Simulation summary

SiO2/Ru(0001) interface with hcp Ru and a thin melt-quenched SiO2 layer, layer coverage 38 nm⁻², mean over 2 configurations, surface supercell area 101 Å² by r2SCAN meta-GGA (remark: a learned potential made the layer) -> d(Ru–O), mean over bonds between added atoms and substrate 2.23 Å, d(Ru–Si), mean over bonds between added atoms and substrate 2.65 Å
hcp Ru(10-10) with 4.3 × 10¹⁴ O atoms/cm², randomly deposited and annealed, mean of 2 samples, cut with its top layer 0.78 Å above the next, 92 Å² surface cell by r2SCAN meta-GGA -> d(Ru–O), mean over bonds between added atoms and substrate 2.00 Å